| Crystal | Case | Theory | Remark | Thermochemical threshold energy at 0 K [eV] |
|---|---|---|---|---|
| gas-phase dissociative electron attachment e⁻ + Ru(allyl)Br(CO)2 → Ru(allyl)(CO)2⁻ + Br | - | PBE0-D3(BJ)//ωB97X-D3(BJ) | not checked against measurements | 0.94 |
| appearance of H⁺ from gaseous H3PO3 under electron impact (co-products: PO(OH)2 + 2 e⁻) | parent molecule: phosphonic acid | r²SCAN-D4//ωB97X-D3(BJ) | not checked against measurements | 17.30 |
| the gas-phase dissociative ionization e⁻ + AlCl3(py) → AlCl2(py)⁺ + Cl + 2 e⁻ | py: pyridine | r²SCAN-D4//ωB97X-D3(BJ) | not checked against measurements | 10.85 |
| gas-phase dissociative electron attachment e⁻ + SiH3(nBu) → SiH2(nBu) + H⁻ | - | PBE0-D3(BJ)//ωB97X-D3(BJ) | not checked against measurements | 3.15 |
| SH⁻ formation via Al atom loss upon electron attachment to gas-phase Al(SH) | - | ωB97M-V//ωB97X-D3(BJ) | not checked against measurements | 1.71 |
| gas-phase dissociative ionization e⁻ + Nb(NtBu)F2 → Nb(NtBu)F⁺ + F + 2 e⁻ | - | r²SCAN-D4//ωB97X-D3(BJ) | not checked against measurements | 13.23 |
| gas-phase dissociative ionization e⁻ + Mo(Me-amd)2 → Mo(Me-amd)⁺ + Me-amd + 2 e⁻ | Me-amd: N,N'-dimethylacetamidinato | PBE0-D3(BJ)//ωB97X-D3(BJ) | not checked against measurements | 9.90 |
| the gas-phase ion-pair formation e⁻ + SiCl(NMe2) → Si(NMe2)⁺ + Cl⁻ + e⁻ | - | PBE0-D3(BJ)//ωB97X-D3(BJ) | not checked against measurements | 7.47 |